DFT results

compound, space group, system, method, remark, result
IrIn6O12, "R-3, #148", +0.5% [0001] uniaxial strain, DFT-r2SCAN, -, a 9.495 Å; lattice parameter c 9.020 Å; crystal density 7.591 g/cm3; mean distance to the closest neighbouring atom 2.030 Å; shortest In–neighbor distance in the first coordination shell 2.077 Å; longest In bond length in the first coordination shell 2.276 Å
TiFe6Ge4Si2, "P6/mmm, #191", -1.5% [1-100] uniaxial strain, DFT-PBEsol, doubtful, a 4.830 Å; lattice parameter c 7.817 Å; crystal density 7.595 g/cm3; mean distance to the closest neighbouring atom 2.413 Å; shortest Si–neighbor distance in the first coordination shell 2.346 Å; longest Si bond length in the first coordination shell 2.355 Å
Ni3As2SnP5, P21/m, -, DFT-PBE, -, formation energy per atom -0.14 eV atom⁻¹
In2HfBr5I, I4mm, -, TASK, -, me* 1.20 mₑ
C14H10Cl4FeO2S7, P-1, at 4 GPa, r2SCAN+rVV10, doubtful: the cell isn't fully relaxed, magnetic moment 0.13 Bohr magnetons per atom
CsK5P2, "P3m1, #156", -, DFT (LDA), -, elastic stiffness coefficient c33 41.46 GPa; elastic stiffness coefficient c44 6.60 GPa; Poisson's ratio (Hill) 0.316; longitudinal acoustic velocity (polycrystalline average) 3.533 km/s; polycrystalline transverse sound velocity 1.832 km/s; Debye temperature derived from elastic moduli 190.3 K
V2MoSe2Te4, "P3m1, #156", -, DFT-r2SCAN, -, magnetic moment 0.22 Bohr magnetons per atom
Pb2ScBiO6, Fm-3m, -, DD-RSH-CAM, -, computed Eg 4.35 eV